First-principles data

gas-phase dissociation InCl2(OSiMe3)⁺ → InCl2⁺ + OSiMe3 | ωB97M-V//ωB97X-D3(BJ) (remark: not checked against measurements) | dissociation energy (T = 0 K) 2.67 eV
the gas-phase dissociation HfF4(OH2)⁺ (in loosely held pieces) → HfF4 + H2O⁺ | ωB97M-V//ωB97X-D3(BJ) (remark: not checked against measurements; DFT may falsely share the charge between the ion's pieces) | dissociation energy (T = 0 K) 1.28 eV
bond cleavage in gaseous HOCO⁻ yielding CO2⁻ and a neutral H atom, parent molecule: hydroxyformyl radical | ωB97M-V//ωB97X-D3(BJ) (remark: not checked against measurements) | dissociation energy (T = 0 K) 2.00 eV
gas-phase formation of F⁻ and CF2ICFI from the loosely held adduct CF2ICF2I⁻, parent molecule: tetrafluoro-1,2-diiodoethane | ωB97M-V//ωB97X-D3(BJ) (remark: not checked against measurements) | dissociation energy (T = 0 K) 3.50 eV
gas-phase dissociation IrMeF⁺ (rearranged) → IrMe + F⁺ | ωB97M-V//ωB97X-D3(BJ) (remark: not checked against measurements) | dissociation energy (T = 0 K) 12.80 eV
gas-phase dissociation GaMe(nBu)⁺ → Ga(nBu)⁺ + CH3 | ωB97M-V//ωB97X-D3(BJ) (remark: not checked against measurements) | dissociation energy (T = 0 K) 3.10 eV
dissociation of RhO⁺ in vacuum into a neutral rhodium atom and a singly charged oxygen cation | ωB97M-V//ωB97X-D3(BJ) (remark: not checked against measurements; a ground state's spin is unsure; an atom's spin-orbit lowering may be too small) | dissociation energy (T = 0 K) 9.23 eV
gas-phase dissociation SbMe2(iPr)⁺ → SbMe2⁺ + iPr | ωB97M-V//ωB97X-D3(BJ) (remark: not checked against measurements) | dissociation energy (T = 0 K) 2.04 eV
cleavage of free Ni(C2H4)(CO)2⁺ into Ni(C2H4)(CO) and CO with the charge remaining on Ni(C2H4)(CO) | ωB97M-V//ωB97X-D3(BJ) (remark: not checked against measurements; far from the other functionals; the double hybrid and the other functionals disagree) | dissociation energy (T = 0 K) 0.87 eV
SnI3 + I⁺ dissociation channel of isolated SnI4⁺ | ωB97M-V//ωB97X-D3(BJ) (remark: not checked against measurements) | dissociation energy (T = 0 K) 3.34 eV
gas-phase dissociation Al(OiPr)3⁻ → Al(OiPr)2⁻ + OiPr | ωB97M-V//ωB97X-D3(BJ) (remark: not checked against measurements) | dissociation energy (T = 0 K) 3.45 eV
the gas-phase dissociation RuH(PF3)4⁺ → RuH(PF3)3⁺ + PF3 | ωB97M-V//ωB97X-D3(BJ) (remark: not checked against measurements) | dissociation energy (T = 0 K) 1.72 eV